Calculated properties

[r²SCAN] amorphous InZnO_x (In/Zn = 2/1), O atom (bonded to 2 In and 2 Zn; 2.96 Å from the defect) at an O vacancy with one H 3.3 Å away (charge -1; as H on metal; the missing O was bonded to 3 In and 1 Zn; the metals nearest to the vacant site are In at 1.8 Å, In at 1.9 Å, In at 2.0 Å, In at 3.4 Å and In at 3.5 Å) (remark: not checked against measurements; a learned potential made the glass; metals trap two of the electrons, and in HSE06 such forms are almost never as stable as charge +1; without the cell's charged background, about 0.2 eV higher per unit of positive charge; with the core hole its sign may differ): initial-state O 1s binding energy relative to the average for oxygen in the defect-free film = -0.50 eV, O 1s binding energy shift in the initial-state approximation, relative to the same atom without the defect = 0.19 eV
[LAK on r²SCAN geometries] amorphous InGaO_x (In/Ga = 2/1), Ga atom (bonded to 5 O; 3.63 Å from the defect) at an O vacancy holding one H (charge -1; as H on metal; the missing O was bonded to 2 In and 1 Ga; nearest metals Ga at 1.6 Å, In at 1.9 Å, In at 2.4 Å, In at 3.1 Å and Ga at 3.1 Å) (remark: such values missed their lab check; a learned potential made the glass; metals trap two of the electrons, and in HSE06 such forms are almost never as stable as charge +1; the sign means little, as η is near 1): NQCC C_Q for Ga-71 = 21.8 MHz
[LAK on r²SCAN geometries] amorphous GaZnO_x (Ga/Zn = 1/5), Zn atom (bonded to 4 O; 2.31 Å from the defect) at an O vacancy holding two H (charge +2; as one H on metal and a hydroxyl; the missing O was bonded to 4 Zn; nearest metals Zn at 1.9 Å, Zn at 2.0 Å, Zn at 2.4 Å, Zn at 2.7 Å and Zn at 3.5 Å) (remark: such values missed their lab check; a learned potential made the glass): ⁶⁷Zn quadrupolar coupling constant C_Q = 15.3 MHz
[LAK on r²SCAN geometries] amorphous In-Ga-Zn oxide (In:Ga:Zn = 2:1:1), O atom (bonded to 1 In, 1 Ga and 2 Zn at 1.90 to 2.29 Å), defect-free, quenched sample 8 (remark: such values missed their lab check; a learned potential made the glass): ¹⁷O quadrupolar coupling constant C_Q = 3.70 MHz
[LAK on r²SCAN geometries] amorphous InGaO_x (In/Ga = 1/2), O atom (bonded to 1 In and 2 Ga; 3.85 Å from the defect) at an O vacancy (charge 0; the missing O was bonded to 3 Ga; nearest metals Ga at 1.5 Å, In at 2.2 Å, Ga at 2.8 Å, Ga at 2.9 Å and Ga at 3.4 Å) (remark: such values missed their lab check; a learned potential made the glass): ¹⁷O quadrupolar coupling constant C_Q = 5.15 MHz
[r²SCAN] rutile (TiO2), Ru substitutional on Ti (Ru_Ti), overall spin moment 1 μB when the defect charge is -1, 0 μB when it is -2 (remark: depends on the cell's size; the host also self-traps holes; such energies were too low in their lab check): vertical transition energy for radiative hole capture, initial charge state -2 = 1.46 eV
[GGA-PBEsol] non-polar orthorhombic (Pbcn) HfO2 with La on 6.25% of the cation sites and Nb on 6.25% of the cation sites, clamped to the polar phase's (001) plane at -2% biaxial strain, in its own lowest orientation, one quasi-random Hf28La2Nb2O64 cell (remark: not checked against measurements): calculated band gap E_g (counting any defect levels) = 3.49 eV
[a mean-field microkinetic model on rev-vdW-DF2 (worse than guessing on published processes)] three-step thermal ALD of Rh on the Rh(100) surface with sequential Rh(CH2CHCH2)3, O3 and H2 exposures, doses: 10 Pa for 2 s then 100 Pa for 10 s then 100 Pa for 10 s, with 5 s purges (remark: this model missed its lab check; the precursor already loosens a ligand as it lands; the model has no sink for the precursor's carbon, so any that stays limits growth; saturation is unsure, as dense layers rebuild the surface; the precursor may go on decomposing, so the real window may end far lower; the film may be impure): low-temperature edge of the ALD window for temperatures scanned from 50 to 400 °C = 50 °C
[r²SCAN on r²SCAN+rVV10 geometries] amorphous HfO2 with 6.7 F per nm², Cl atom (bonded to B, and to Hf of the surface; Cl-B 1.97 Å, Cl-surface Hf 2.62 Å) of intact adsorbed BCl3, coverage 0.84 per nm² (remark: one small patch, and a learned potential made the glass; the surface is metastable, as it has a lower form): initial-state Bader charge of Cl (no core hole) = -0.67 e, Bader atomic charge q(Cl) in the core-hole final state, hole charge counted = 0.04 e, change in adsorbate Bader electron population from the ground state to the core-hole state (overestimates electron transfer) = 0.19
[RPBE//r²SCAN+rVV10] Si0.5Ge0.5(100)-(2×1), with one Cl on each dimer atom, etch step (*Si)GeCl3 + Cl(g) → *Si• + GeCl4(g) (Cl• breaking the last Ge-Si back bond, from the Ge side; once the site has reacted with 2 Cl2), at a site where one Ge atom starts bonded to Cl at 2.17, Cl at 2.17, Cl at 2.17, Si at 2.52 Å, 1.22 nm² cell (remark: r2SCAN+rVV10 missed its lab check on barriers; includes the strain of a crowded layer; one random arrangement of the alloy; semilocal DFT tends to lower or remove radicals' barriers; without the halogen atom's spin-orbit coupling): E_TS − E_separated reactants = 0.28 eV
[rev-vdW-DF2] Cr_W in free-standing monolayer 2H-WTe2 (remark: its spin or shape changed in this method; not checked against measurements): formation energy for q = 0, chemical potentials from bcc Cr and bcc W = 0.07 eV
[transition-state theory on PBEsol] single Ir adatom at a close-packed step on vicinal Nb(110) (remark: the same calculation in r2SCAN+rVV10 missed its lab check on barriers; the adatom is metastable, as it's lower once it enters or rearranges the surface): rate constant k(25 °C) per path for terrace hops = 260 s⁻¹, rate constant k(100 °C) per path for terrace hops = 22000 s⁻¹, rate constant k(250 °C) per path for terrace hops = 3.6e+06 s⁻¹, rate constant k(400 °C) per path for terrace hops = 6.1e+07 s⁻¹
[binary-encounter-Bethe (BEB) theory on G0W0 levels//ωB97X-D3(BJ)] gaseous GaMe(NMe2), name: (dimethylamido)(methyl)gallium (remark: not checked against measurements): 8 eV total electron ionisation (EI) cross-section = 0.0792 Å², 10 eV total electron ionisation (EI) cross-section = 0.670 Å², 12 eV total electron ionisation (EI) cross-section = 1.40 Å², 15 eV total electron ionisation (EI) cross-section = 2.90 Å², 20 eV total electron ionisation (EI) cross-section = 6.32 Å², 30 eV total electron ionisation (EI) cross-section = 11.0 Å²
[r²SCAN] amorphous GaZnO_x (Ga/Zn = 1/2), H atom (of a hydroxyl; nearest O at 0.974 and 2.06 Å; its O has Zn at 2.00 Å (which has 5 O), Zn at 2.03 Å (4 O)) at interstitial H (charge -1; as a hydroxyl; nearest metals Zn at 2.4 Å, Zn at 2.4 Å, Zn at 2.7 Å, Zn at 2.9 Å and Ga at 3.3 Å) (remark: such values missed their lab check, which had only other elements; a learned potential made the glass; metals trap two of the electrons, and in HSE06 such forms are almost never as stable as charge +1; includes a lasting rearrangement of the glass): ²H NMR quadrupolar coupling parameter C_Q = 0.271 MHz, quadrupole asymmetry parameter η = 0.10
[HISS] wurtzite GaN (P6_3mc), complex of a F substitutional on N and a Mn substitutional on Ga (F_N–Mn_Ga), overall spin moment 4 μB when the defect charge is 0, 5 μB when it is -1 (remark: one charge is never the lowest (negative U); may be a broken-symmetry spin state; it has rearranged away from the named sites): ΔQ in the one-dimensional configuration coordinate diagram (0/-1) = 5.27 amu^½ Å, largest atom displacement on changing charge state, 0/-1 = 0.57 Å
[HISS] β-Si3N4, complex of a P substitutional on Si and a missing N atom (P_Si–v_N), N site with 3 Si ligands, mean bond length 1.74 Å, net spin moment 1 μB when the charge is -1 and 0 μB when it is -2 (remark: one charge is never the lowest (negative U); the carrier changes its orbital on the way; such barriers missed their lab check, and real ones can be far lower): classical barrier for electron capture at charge state -1 (configuration-coordinate diagram) = 0.05 eV, Marcus barrier for conduction-band electron capture by the -1 charge state = 0.02 eV
[HSE06//r²SCAN+rVV10] hydroxylated monoclinic ZrO2(001) with 7.5 μ-OH per nm², after adsorbing 5.6 HCl/nm², reaction HCl(g) → HCl(surface, split or whole), surface unit cell of 1.07 nm² (remark: not checked against measurements; a rebuilt layer, which a real surface needn't reach): mean differential reaction energy over the range from zero to this coverage = -0.90 eV, incremental reaction energy, averaged from 3.7 per nm² up to this coverage = -0.35 eV
[HSE] V_O defect in the interface region of HfO2 on Ge(001), 0.4 Å into the amorphous HfO2 from interface 1, the upper (001) face of Ge against HfO2, at a site bonded to 2 Ge + 1 Hf (remark: one site in one model; shallow levels aren't counted): equilibrium charge state for any Fermi level position in the Ge gap = 0.00 e
[r²SCAN+rVV10 + transition-state theory with a kT/h prefactor] a regular Al-O bond near the interface of amorphous Al2O3 on SnO(001), 0.4 Å into the amorphous Al2O3 from interface 1, total charge 0, reaction: Al-O + H2 → Al-H + H-O (remark: one path at one site in one model; an end point may not be fully relaxed; may include a change elsewhere in the stack; not checked against measurements): order of magnitude, log10(k/s⁻¹), of the forward rate with zero-point vibrational energy correction at 125 °C = 9.6, order of magnitude, log10(k/s⁻¹), of the forward rate with zero-point vibrational energy correction at 400 °C = 11.2
[HSE06 on r²SCAN geometries] amorphous In-Ga-Zn oxide (In:Ga:Zn = 1:4:1), O atom (bonded to 3 Ga; 3.19 Å from the defect) at an O vacancy (charge 0; the missing O was bonded to 1 In, 2 Ga and 1 Zn; nearest metals Ga at 1.5 Å, Zn at 1.8 Å, In at 2.3 Å, Ga at 2.8 Å and Zn at 3.1 Å) (remark: such values missed their lab check; a learned potential made the glass): ¹⁷O quadrupolar coupling constant C_Q = 4.83 MHz
[r²SCAN] tetragonal GeO2, Ar in an interstitial position (Ar_i) (remark: the guest may have taken a host atom's site): Q_Bader(Ar), q = +2 = 0.00 e
[HSE] α-Al2O3, complex of a Si substitutional on Al and an Y substitutional on Al (Si_Al–Y_Al), charge 0, spin 1/2, about C3 symmetry, nucleus: Si with 3 O at 1.71 Å, part of the defect and with the most spin (remark: this charge is never the stable one; the isotropic part lacks core polarization): weakest principal silicon-29 hyperfine coupling = -1823 MHz, ²⁹Si principal hyperfine coupling constant (intermediate in magnitude) = -1823 MHz, largest-magnitude principal value of the ²⁹Si hyperfine tensor = -1973 MHz
[G0W0@ωB97X-D3(BJ)//ωB97X-D3(BJ)] gaseous Cu(O2CH)2, name: bis(formato)copper (remark: not checked against measurements): binding energy of occupied level 13, counted from the highest, with levels of like energy grouped = 14.0 eV, binding energy of occupied level 14, counted from the highest, with levels of like energy grouped = 14.2 eV, binding energy of occupied level 15, counted from the highest, with levels of like energy grouped = 14.4 eV, binding energy of occupied level 16, counted from the highest, with levels of like energy grouped = 14.8 eV, binding energy of occupied level 17, counted from the highest, with levels of like energy grouped = 15.9 eV, binding energy of occupied level 18, counted from the highest, with levels of like energy grouped = 16.1 eV
[harmonic transition-state theory on r²SCAN+rVV10//rev-vdW-DF2] the reaction Ni(iPr-dad)2* → Ni(CH3CH(CH3)NCHCHNC(CH3)CH3)(iPr-dad)* + H* on Ni/Si-terminated NiSi(111) precovered with 3.9 I per nm², 1.54 nm² cell, iPr-dad: 1,4-diisopropyl-1,4-diazabutadiene (remark: the same calculation in rev-vdW-DF2 missed its lab check on clean surfaces' barriers; any barrier to entering the layer is left out; may be too fast, as any rise to the separated fragments isn't counted): decadic logarithm of the reactive sticking coefficient at 300 °C in the absence of blocking by the layer = -0.1